Computed values

[RPBE//rev-vdW-DF2] transfer of the cyclopentadienyl ring from adsorbed CpAl(CH3CH(CH2)CH3)2 to the Al/Sc-terminated Al3Sc(111) surface to leave adsorbed Al(CH3CH(CH2)CH3)2 (remark: this method puts whole depositions too far uphill): reaction energy (each species adsorbed separately) = -1.30 eV
[r2SCAN with HSE06 band edges] α-Si3N4 in P31c, Au on Si's site, on the 6c site with 4 N neighbours at a mean 1.74 Å (remark: spin-orbit coupling matters here, and is left out; less sure for a partly filled d or f shell; an unsure finite-size correction; the host's gap may be too narrow): transition level above valence band (-2/-3) = 3.69 eV, transition level below conduction band (-2/-3) = 2.44 eV
[r2SCAN+rVV10] HCl adsorbed on bare bixbyite In2O3(111), coverage 0.56 per nm², intact (remark: at best metastable, as a reacted form is lower in r2SCAN+rVV10): shortest nonbonded distance from adsorbate Cl to surface In = 3.18 Å, largest change in Cl-H bond length on adsorption = 0.007 Å
[B2GP-PLYP-D3(BJ)//ωB97X-D3(BJ)] e + Rh(C2H4)(CO) → C2H4 + Rh(CO)+ + 2e (dissociative ionization, gas phase) (remark: not checked against measurements): thermochemical threshold energy at 0 K = 9.36 eV
[PBE0-D3(BJ)/SMD//B3LYP-D4] the aqueous oxidation of the Si-H bond of SiHF2-H by HO2⁻, 3 further explicit waters, etchant at 1 mol/L, multistep oxidation (remark: this method missed its lab check): Gibbs energy of the reactant complex relative to the separated reactants (25 °C) = 21.6 kJ/mol, Gibbs energy of the first intermediate relative to the separated reactants (adduct, 25 °C) = -52.4 kJ/mol, Gibbs energy of the second intermediate relative to the separated reactants (adduct, 25 °C) = 7.0 kJ/mol, Gibbs energy of the third transition state relative to the separated reactants (Si-O forms and Si-O breaks, 25 °C) = 27.8 kJ/mol, Gibbs energy of the third intermediate relative to the separated reactants (adduct, 25 °C) = 4.9 kJ/mol, Gibbs energy of the fourth transition state relative to the separated reactants (4 H transfers, 25 °C) = 11.7 kJ/mol
[ωB97M-V/SMD//B3LYP-D4] fifth intermediate in the aqueous cleavage of the Si-N bond of Si(NH2)2F-NHSiH3 (a cluster model of silicon nitride) by HF with acetic acid, 3 further explicit waters, etchant at 1 mol/L, its parts already together, associative path; at this point: adduct: Si-N Wiberg bond order (bond to the leaving group) = 0.45, intrinsic atomic orbital charge on the central Si = 1.85 e, intrinsic atomic orbital charge on the leaving N = -0.95 e, Si-O Wiberg bond order (new bond) = 0.63
[r2SCAN meta-GGA] In-Ga-O in the amorphous phase (In:Ga at. ratio 3:1), In atom (bonded to 6 O; 3.60 Å from the defect) at interstitial H (charge +1; as a hydroxyl; nearest metals Ga at 2.5 Å, In at 2.7 Å, Ga at 2.9 Å, Ga at 3.2 Å and In at 3.2 Å) (remark: not checked against measurements; a learned potential made the glass; without the cell's charged background, about 0.2 eV higher per unit of positive charge; with the core hole its sign may differ): initial-state In 1s binding-energy shift (relative to its element's mean in the defect-free film) = -0.13 eV, initial-state In 1s binding-energy shift (relative to the same atom without the defect) = 0.12 eV
[DFT (PBEsol)] a single Ru adatom on bare MgO(100) (remark: the same calculation in r2SCAN+rVV10 missed its lab check on metal adatoms): adsorption energy from the free atom (negative if bound) = -1.678 eV
[HSE06 hybrid DFT] wurtzite AlN in P63mc, C on N's site next to interstitial H, charge -1, spin 1/2, about Cs symmetry, nucleus: Al with 4 N at 1.85 to 1.90 Å, 4.06 Å from the atom with the most spin, mean of 2 alike (remark: this charge is never the stable one; the isotropic part lacks core polarization): isotropic ²⁷Al hyperfine coupling a = 15.0 MHz, axial ²⁷Al hyperfine coupling b (A∥ = a + 2b) = 1.09 MHz
[PBE0-D3(BJ)//ωB97X-D3(BJ)] gaseous Rh(CO)(NO)⁺, doublet, cation of: carbonyl(nitrosyl)rhodium: electronic energy of the quartet relative to the doublet = 0.74 eV
[rev-vdW-DF2//r2SCAN+rVV10] Cu (111), bare, inhibitor layer of butylphosphonic acid (bound by BuPO3H2 → PC4H10O3* + ½ H2), 1.48 nm² cell (remark: r2SCAN+rVV10 missed its lab check on layers' densities and losses): saturation coverage (until sites run out or further molecules gain over 1.0 eV less than the first) = 5.4 molecules per nm²
[optB88-vdW//r2SCAN+rVV10] monoclinic ZrO2(-111), hydroxylated (4.5 bridging OH per nm²), reaction Mo(NMe2)4 → Mo(NMe2)3* + NMe2* (with further changes of bonds; Mo(NMe2)4 = tetrakis(dimethylamido)molybdenum), 1.33 nm² cell (remark: r2SCAN+rVV10 missed its lab check on barriers; a lower path may exist; includes a rearrangement of the surface; its electronic state is in doubt): activation barrier (from the adsorbed state) = 1.12 eV
[PBEsol ΔSCF on r2SCAN+rVV10 geometries] hydrogen-passivated Si0.5Ge0.5(100)-2×1 surface (one H on each dimer atom), C atom (in C4F6; bonded to 2 F and C, and to Ge of the surface) of reacted hexafluorobutadiene (inserted into a surface Ge-Si bond), coverage 0.82 per nm² (remark: not checked against measurements; one random arrangement of the alloy; other products may be lower): core-level C 1s binding-energy shift (relative to C bonded to 2 F and C in gaseous C4F6) = -2.55 eV
[a collision-limit estimate on r2SCAN-D4//PBE0-D3(BJ)] gas-phase reaction CHBr3 → CHBr2 + Br (remark: not checked against measurements): log10 of an upper bound on the high-pressure rate constant in s⁻¹ (200 °C) = -8.2, log10 of an upper bound on the high-pressure rate constant in s⁻¹ (300 °C) = -3.7, log10 of an upper bound on the high-pressure rate constant in s⁻¹ (400 °C) = -0.6
[HSE06 hybrid DFT] theta-Al2O3, nearest-neighbor V_O–V_Al pair, charge +1, spin 1, on the Al site with 4 O at a mean 1.77 Å and the O site with 3 Al at a mean 1.83 Å, about C1 symmetry, nucleus: Al with 4 O at 1.76 to 1.79 Å, 6.04 Å from the atom with the most spin: quadrupole coupling eQVzz/h of ²⁷Al = -6.64 MHz, field-gradient asymmetry η = 0.53, net spin on the atom (in its Voronoi cell) = -0.003 electrons, net s spin on the atom (in its PAW sphere) = -0.002 electrons, net p spin on the atom (in its PAW sphere) = -0.003 electrons, net d spin on the atom (in its PAW sphere) = 0.001 electrons
[HSE06 hybrid DFT] Si-substituted h-BN monolayer with an adjacent V_N, Si on the B sublattice, free-standing (remark: the conduction band edge is a weakly bound state; such values missed their lab check): transition level below conduction band (+2/+1) = 6.79 eV, transition level below conduction band (+1/0) = 4.63 eV, transition level below conduction band (0/-1) = 0.80 eV
[r2SCAN molecular dynamics] Si in Fd-3m, recoiling Si atom, bonded to 4 Si, 144-atom cell at 0 K, kicked about 3° off [100], 52° from pointing at a bonded neighbour, on a line that passes 1.9 Å from the Si atom 1.4 Å ahead: greatest kinetic energy of any other atom (after a recoil of 6.91 eV) = 1.0 eV, greatest kinetic energy of any other atom (after a recoil of 9.95 eV) = 1.4 eV, greatest kinetic energy of any other atom (after a recoil of 11.9 eV) = 1.2 eV, greatest kinetic energy of any other atom (after a recoil of 14.3 eV) = 1.8 eV, greatest kinetic energy of any other atom (after a recoil of 15.7 eV) = 1.6 eV, greatest kinetic energy of any other atom (after a recoil of 17.2 eV) = 2.5 eV
[r2SCAN-D4//ωB97X-D3(BJ)] gas-phase protolysis Ir(MeCp)(chd) + HI → Ir(chd)I + MeCpH, MeCpH: 1-methylcyclopentadiene, chd: 1,3-cyclohexadiene (remark: the same calculation in ωB97M-V missed its lab check on activation energies; the saddle lies below the separated products): activation enthalpy at 298 K (from separated reactants, singlet path) = 62.1 kJ/mol
[r2SCAN ΔSCF on r2SCAN+rVV10 geometries] amorphous HfO2 surface with OH at an areal density of 6.7 nm⁻², C atom (bonded to 3 H and C; one of 3 alike) of intact adsorbed GaEt3, coverage 0.84 per nm² (remark: its lab check passed, but had no case like this; one small patch, and a learned potential made the glass): core-level C 1s binding energy (from the vacuum level of the adsorbate-free surface, calibrated to one measured line) = 288.81 eV
[ωB97X-D3(BJ)] post-reaction complex for the gas-phase ligand metathesis CoCl2 + AlH3 → CoHCl + AlH2Cl, quartet: Co-Cl distance (bond that the reaction breaks) = 2.32 Å, Co-Cl Mayer bond order (bond that the reaction breaks) = 0.54, Al-H distance (bond that the reaction breaks) = 4.63 Å, Al-H Mayer bond order (bond that the reaction breaks) = 0.00, Co-H distance (bond that the reaction forms) = 1.56 Å, Co-H Mayer bond order (bond that the reaction forms) = 1.00
[r2SCAN+rVV10] one Cr atom on free-standing graphene with a N-substituted C monovacancy (3 N atoms replacing the rim atoms), where it lands (remark: this method missed its lab check): distance from the sheet's mid-plane = 1.30 Å
[rev-vdW-DF2] the reaction Ir(cod)* + O* → Ir* + cyclo[CH(O)CH2CH2CHCHCH2CH2CH]* on Ir(111), cod: 1,5-cyclooctadiene (remark: this method puts whole depositions too far uphill): reaction energy (each species adsorbed separately) = 1.62 eV
[binary-encounter-Bethe (BEB) theory on Hartree-Fock orbitals with an ωB97M-V threshold] gaseous La(OMe), name: methoxolanthanum (remark: not checked against measurements; its ionization threshold is unsure; Hartree-Fock's electronic state may differ from DFT's): peak total electron-impact ionization cross section = 12.2 Å², electron energy at the peak of the ionization cross section = 51 eV
[PBEsol at r2SCAN's lattice] 4H-SiC, nearest-neighbor Si_C–C_Si pair, 4H polytype, charge 0, Cs symmetry, local vibrational mode: the highest of 4 (remark: may lie within the host's longitudinal optical band): harmonic wavenumber = 953 cm-1
[r2SCAN with semicore states] non-crystalline InGaZnO4 formed by cooling at 3 kelvin per picosecond, Zn atom (bonded to 4 O at 1.97 to 1.99 Å), defect-free, quenched sample 1 (remark: such values missed their lab check; a learned potential made the glass): quadrupole coupling C_Q of ⁶⁷Zn = -17.8 MHz
[r2SCAN+rVV10] Mo (110), bare, tetrakis(dimethylamido)hafnium adsorbed on a full inhibitor layer of trimethoxy(propyl)silane (bound by Si(nPr)(OMe)3 → SiC5H13O2* + CH2O* + ½ H2; 2.0 per nm²), less one molecule per cell,, 1.54 nm² cell: shortest distance from the molecule's N to the surface's Mo = 2.44 Å, height of the precursor's Hf above the undisturbed layer's top heavy atom = -0.8 Å, net Bader charge of the adsorbed molecule = -0.06 e
[r2SCAN+rVV10] trisilylamine adsorbed on Ru(0001), with a full layer of H in fcc hollows, coverage 0.99 per nm², intact: deformation energy of the surface = 0.00 eV, deformation energy of the adsorbate = 0.05 eV, interaction energy of the deformed adsorbate and surface = -0.63 eV, nonlocal dispersion term of the adsorption energy = -0.47 eV
[rev-vdW-DF2] a-SiO2 with 4.1 surface OH sites per nm², band of the symmetric C-H stretch of CH3 bonded to C (mixed with the antisymmetric C-H stretch of CH3 bonded to N; one mode per cell) at the reacting site after the step O-H* + O-Hf(NEtMe)3* → (O)2Hf(NEtMe)2* + HNEtMe (earlier: Hf(NEtMe)4 binds at O-H and loses NEtMe as HNEtMe), 1.5 nm² cell (remark: not checked against measurements; one small patch, and a learned potential made the glass; the product may have lower forms): infrared intensity (per cell, field normal to the surface) = 2.8 km/mol
[r2SCAN-D4/SMD//B3LYP-D4] HF2⁻-mediated Si–Sn bond scission in the SiGeSn model cluster SiF3-SnH3 in water, 3 further explicit waters, etchant at 1 mol/L, associative path (remark: this method missed its lab check; rough, as its top isn't a saddle): Gibbs energy barrier at 25 °C (largest rise from the reactants or any minimum reached first) = 23.2 kJ/mol, log10 of the Eyring rate per bond in s⁻¹ (25 °C, 1 mol/L of etchant) = 8.7
[r2SCAN+rVV10//rev-vdW-DF2] the reaction CH2NH* → CH2N* + H* on Si-terminated MnP-type RhSi(011) (axes b < a < c) (remark: not checked against measurements): reaction energy (each species adsorbed separately) = 0.39 eV
[r2SCAN+rVV10] a-Si:H (10% H, H12Si108 cell), reaction Si-Si + H2O → Si-OH + H-Si of one molecule with one Si-Si bond, at one 2.34 Å bond picked as typical, with the attacked Si bonded to 4 Si, and the leaving Si to 4 Si at angles of 106°, 106° and 109° to the bond, in the product (remark: a learned potential made the glass; other bonds change too): distance from the attacked Si to the leaving Si = 3.06 Å, distance from the attacked Si to the molecule's O = 1.77 Å, distance from the molecule's O to the transferred H = 2.29 Å, distance from the leaving Si to the transferred H = 1.56 Å
[r2SCAN-D4//ωB97X-D3(BJ)] the gas-phase dissociation HfCpMe2 → HfMe2 + Cp (remark: not checked against measurements; the spin-orbit correction may lower a closed shell slightly too much): bond dissociation energy at 0 K = 4.42 eV